First-principles data

At the r²SCAN+rVV10 level, Li2PtAs2 (space group P21/c) shows a shear modulus of 37 GPa and a Young's modulus of 95 GPa.
At the r²SCAN+rVV10 level, ReO2Cl2 (space group C2/m, no. 12) shows a shear modulus of 21 GPa and a Young's modulus of 53 GPa.
According to r²SCAN, VCrNiAl7 (space group I4/mmm, no. 139) (NM calculation) has a shear modulus of 98 GPa and a Young's modulus of 239 GPa.
According to r²SCAN, gamma-TiCu (space group P4/nmm, no. 129) has a shear modulus of 67 GPa and a Young's modulus of 174 GPa. In the lab, TiCu (amorphous) shows a Young's modulus of 98.1 GPa.
At the r²SCAN level, Ti3Co2PdSb3 (space group Imm2) shows a shear modulus of 65 GPa and a Young's modulus of 170 GPa.
At the r²SCAN level, Al2O3 (space group Cmc21) shows a shear modulus of 48 GPa and a Young's modulus of 123 GPa. When Al2O3 (corundum, R-3c) is measured, the shear modulus is 152 GPa (ceramic, 99.5% purity). When Al2O3 (phase not stated) is measured, the Young's modulus is 386 GPa.
At the GGA-PBE level, ReMn3H2 (space group P-3m1, no. 164) shows a shear modulus of 177 GPa and a Young's modulus of 437 GPa.
At the r²SCAN level, TlCa2SbTe4 (space group R3m, no. 160) shows a shear modulus of 18 GPa and a Young's modulus of 44 GPa.
According to r²SCAN, Mn2BeSi3 (space group I41md) has a shear modulus of 190 GPa and a Young's modulus of 443 GPa.
At the r²SCAN+U level, FePO4 (space group P-1, no. 2) shows a shear modulus of 31 GPa and a Young's modulus of 73 GPa.
At the r²SCAN level, TiBeAs (space group I4/mmm) shows a shear modulus of 68 GPa and a Young's modulus of 175 GPa.
At the r²SCAN level, Cs2ZnMnF6 (space group P4/mmm, no. 123) shows a shear modulus of 35 GPa and a Young's modulus of 91 GPa.
According to r²SCAN, YbPdCu4 (space group F-43m, no. 216) has a shear modulus of 53 GPa and a Young's modulus of 138 GPa.
At the GGA-PBE level, Ti4ON4 (space group I4/m, no. 87) (NM calculation) shows a shear modulus of 156 GPa and a Young's modulus of 382 GPa.
At the r²SCAN+rVV10 level, HoScO2Br2 (space group Pmma, no. 51) shows a shear modulus of 27.7 GPa and a Young's modulus of 68.6 GPa.
At the r²SCAN level, Ti2AlB2 (space group Cmmm) shows a shear modulus of 159 GPa and a Young's modulus of 368 GPa.
According to GGA-PBE, Ta2B (space group I4/mcm, no. 140) has a shear modulus of 178.1 GPa and a Young's modulus of 432 GPa.
At the r²SCAN level, CrNi3B4 (space group Pm, no. 6) shows a shear modulus of 137 GPa and a Young's modulus of 354 GPa.
At the r²SCAN level, GdNiGa (space group P-62m, no. 189) shows a shear modulus of 37 GPa and a Young's modulus of 98 GPa.
According to r²SCAN, GdNb3Mo2H4 (space group P4/mmm, no. 123) has a shear modulus of 58 GPa and a Young's modulus of 157 GPa.
According to r²SCAN, ScTiV2B6 (space group Amm2, no. 38) has a shear modulus of 228.2 GPa and a Young's modulus of 524 GPa.
At the GGA-PBE level, Nb2SiB (space group R-3m, no. 166) shows a shear modulus of 90 GPa and a Young's modulus of 231 GPa.
According to r²SCAN, half-Heusler TaCoSn has a shear modulus of 96 GPa and a Young's modulus of 243 GPa.
According to r²SCAN+rVV10, Sc2BeB2C (space group Pmm2, no. 25) has a shear modulus of 180 GPa and a Young's modulus of 405 GPa.